{"compound": "ZrHf₃As₄O₂", "space_group": "Amm2", "method": "rSCAN", "DOS within ~0.2 eV of EF [states/eV per atom]": 0.125}
{"compound": "TiV₄C₅", "space_group": "R3̄m", "system": "-1% (0001) biaxial strain", "method": "HSE06", "DOS within ~0.2 eV of EF [states/eV per atom]": 0.233, "strain energy [meV/atom]": 4.220, "mean in-plane stress σ∥ (positive = tensile) [GPa]": -7.743}
{"compound": "Y2Pt4ZnGa3", "space_group": "P-4m2", "system": "-2.4% uniaxial strain along [110]", "method": "r2SCAN", "DOS within ~0.2 eV of EF [states/eV per atom]": 0.397, "strain energy [meV/atom]": 4.809, "uniaxial stress σ (positive in tension) [GPa]": -3.591}
{"compound": "InCuNiZr", "space_group": "F4̄3m", "method": "WC", "DOS within ~0.2 eV of EF [states/eV per atom]": 0.443, "mean Fermi speed [10⁵ m/s]": 3.943}
{"compound": "HfPdNiAl", "space_group": "P-6m2", "method": "LDA", "DOS within ~0.2 eV of EF [states/eV per atom]": 0.597, "energy relative to the P3̄m1 phase [meV/atom]": 14.25}
{"compound": "Ir₄Co₄W", "space_group": "Cm", "method": "r2SCAN", "DOS within ~0.2 eV of EF [states/eV per atom]": 0.918, "degree of spin polarisation around EF [%]": -41.19, "maximum local spin moment [μB]": 1.887}
{"compound": "MoTi₃C₃N", "space_group": "R3m", "system": "-2.25% (101̄0) biaxial strain", "method": "r2SCAN", "DOS within ~0.2 eV of EF [states/eV per atom]": 0.352, "mean in-plane stress σ∥ (positive = tensile) [GPa]": -15.47}
{"compound": "CuSrAsF", "space_group": "P4/nmm", "method": "HSE06", "DOS within ~0.2 eV of EF [states/eV per atom]": 0.291}
{"compound": "MnAg2Sn", "space_group": "Fm-3m", "method": "MS2", "DOS within ~0.2 eV of EF [states/eV per atom]": 0.270, "mean Fermi speed [10⁵ m/s]": 8.414, "degree of spin polarisation around EF [%]": -24.04, "maximum local spin moment [μB]": 4.000}
{"compound": "TiAl3-type Pd₃In", "space_group": "I4/mmm", "method": "AM05", "DOS within ~0.2 eV of EF [states/eV per atom]": 0.436, "mean Fermi speed [10⁵ m/s]": 6.034}
{"compound": "ReSn₂S₃Se₃", "space_group": "Cm", "method": "HSEsol", "DOS within ~0.2 eV of EF [states/eV per atom]": 0.122}
{"compound": "InPd₅", "space_group": "Cmmm", "system": "[010], [100] shear strain component = +2.4%", "method": "PBEsol", "DOS within ~0.2 eV of EF [states/eV per atom]": 0.911, "strain energy [meV/atom]": 2.395, "tangential stress [GPa]": 2.089}
{"compound": "GaFeNi₂N", "space_group": "P4/mmm", "method": "LDA", "DOS within ~0.2 eV of EF [states/eV per atom]": 0.431, "degree of spin polarisation around EF [%]": 0.59, "maximum local spin moment [μB]": 1.725}
{"compound": "InZn₂Y₂", "space_group": "P4/mbm", "method": "PBEsol", "remark": "doubtful", "DOS within ~0.2 eV of EF [states/eV per atom]": 0.892}
{"compound": "SnTi₂", "space_group": "P6₃/mmc", "method": "AM05", "DOS within ~0.2 eV of EF [states/eV per atom]": 0.609}
{"compound": "ZnSb2", "space_group": "P-3m1", "system": "on the lattice of CdSb2", "method": "r2SCAN", "DOS within ~0.2 eV of EF [states/eV per atom]": 0.385, "mean Fermi speed [10⁵ m/s]": 8.863}
{"compound": "CuCoNb₂", "space_group": "I4/mmm", "system": "uniaxially strained by -1.5% along [110]", "method": "SG4", "DOS within ~0.2 eV of EF [states/eV per atom]": 0.876}
{"compound": "TiHfSSe₂Te", "space_group": "Pm", "system": "[001], [010] shear strain component = +4.5%", "method": "rev-vdW-DF2", "remark": "doubtful: the cells may differ in a second way, such as a distortion that only some of them made, so their differences needn't come from the stated change", "DOS within ~0.2 eV of EF [states/eV per atom]": 0.191, "strain energy [meV/atom]": 5.314}
{"compound": "ScTe2", "space_group": "Immm", "method": "MS-B86bl", "DOS within ~0.2 eV of EF [states/eV per atom]": 0.309}
{"compound": "EuAuP", "space_group": "I-4m2", "method": "PBEsol", "DOS within ~0.2 eV of EF [states/eV per atom]": 1.877, "degree of spin polarisation around EF [%]": 88.02, "polycrystalline shear modulus in the Voigt-Reuss-Hill approximation [GPa]": 35.78, "aggregate Young's modulus Y (VRH) [GPa]": 94.16, "elastic tensor component C11 [GPa]": 128.1, "elastic tensor component C12 [GPa]": 48.64}
{"compound": "GeO2", "space_group": "Fm-3m", "method": "LDA", "DOS within ~0.2 eV of EF [states/eV per atom]": 0.086}
{"compound": "InMnTi₂", "space_group": "P4/mmm", "system": "at 8 GPa", "method": "PBEsol", "DOS within ~0.2 eV of EF [states/eV per atom]": 0.440, "mean Fermi speed [10⁵ m/s]": 2.559}
{"compound": "AuAg2Sn4", "space_group": "C2/m", "system": "+3% biaxial strain in the (001) plane, other dimensions held", "method": "GAM", "DOS within ~0.2 eV of EF [states/eV per atom]": 0.426}
{"compound": "GaCo₃", "space_group": "Pm3̄m", "system": "+2% (001) biaxial strain", "method": "PBEsol", "DOS within ~0.2 eV of EF [states/eV per atom]": 1.582, "mean Fermi speed [10⁵ m/s]": 1.516, "degree of spin polarisation around EF [%]": -83.45, "maximum local spin moment [μB]": 1.467, "MAE (positive for easy axis) [meV/atom]": -0.009, "magnetocrystalline anisotropy energy density (positive for an easy axis) [MJ/m³]": -0.130}
{"compound": "Lu₄CO₃", "space_group": "Cmmm", "method": "PBEsol", "DOS within ~0.2 eV of EF [states/eV per atom]": 0.254}
{"compound": "Pb₃HgS₃Se", "space_group": "Pmmm", "method": "HSE06", "DOS within ~0.2 eV of EF [states/eV per atom]": 0.021}
{"compound": "layered perovskite MoSr₂O₄", "method": "HSE06", "DOS within ~0.2 eV of EF [states/eV per atom]": 0.151}
{"compound": "BiSc₄S₃", "space_group": "I4/mmm", "system": "uniaxially strained by +2% along [110]", "method": "r2SCAN", "DOS within ~0.2 eV of EF [states/eV per atom]": 0.480, "strain energy [meV/atom]": 2.440, "uniaxial stress σ (positive in tension) [GPa]": 1.994}
{"compound": "Sn₂TaS₃Se₃", "space_group": "P3m1", "system": "using the TaPt₂S₃Se₃ cell parameters", "method": "LDA", "DOS within ~0.2 eV of EF [states/eV per atom]": 0.234}
{"compound": "Nb3Ru4In", "space_group": "R-3m", "system": "-1.5% biaxial strain in the (0001) plane", "method": "r2SCAN", "DOS within ~0.2 eV of EF [states/eV per atom]": 0.970, "strain energy [meV/atom]": 8.121, "mean in-plane stress σ∥ (positive = tensile) [GPa]": -5.681}
{"compound": "FeMnNbSc", "space_group": "P4₂/mmc", "system": "+3% (001) biaxial strain", "method": "PBEsol", "DOS within ~0.2 eV of EF [states/eV per atom]": 0.930, "degree of spin polarisation around EF [%]": -51.88, "maximum local spin moment [μB]": 0.539, "strain energy [meV/atom]": 25.88, "mean in-plane stress σ∥ (positive = tensile) [GPa]": 9.363}
{"compound": "Ca2IrInO6", "space_group": "C2/m", "system": "on the lattice of Sr2IrInO6", "method": "vdW-DF-C09", "DOS within ~0.2 eV of EF [states/eV per atom]": 0.512, "degree of spin polarisation around EF [%]": -66.17, "maximum local spin moment [μB]": 1.010}